Calculated properties

silver atom replacing selenium in a free-standing 2H-WSe₂ monolayer; r2SCAN+rVV10 (remark: not checked against measurements); formation energy when neutral (from fcc Ag and solid Se) 3.61 eV
hafnium atom replacing molybdenum in a free-standing 2H-MoS₂ monolayer; HSE06 hybrid DFT (remark: not checked against measurements); neutral defect formation energy referenced to hcp Hf and bcc Mo -0.07 eV
gallium atom replacing tellurium in a free-standing 2H-MoTe₂ monolayer; r2SCAN+rVV10 (remark: not checked against measurements); formation energy of the neutral defect relative to solid Ga and solid Te 2.10 eV
Fe atom at an interstitial site inside a suspended 2H-WS₂ monolayer; HSE06 hybrid DFT (remark: the same atoms are lower as another defect; a hybrid suits the metal reservoir poorly; not checked against measurements); neutral defect formation energy referenced to bcc Fe 6.64 eV
an adatom of C on free-standing monolayer h-BN; rev-vdW-DF2 (remark: not checked against measurements); formation energy when neutral (from graphite) 6.64 eV